* ordered Cs0.5K0.5LiSnS2 in Cm: N12 (remark: doubtful: it includes the strain energy of another functional's geometry) mixing enthalpy with respect to C2/m KLiSnS2 and C2/m CsLiSnS2 9.917 meV/atom